First-principles data

Within r²SCAN, PaRu₃B(100) [Pm-3m, #221] is found to have a surface energy of 2.36 J/m2.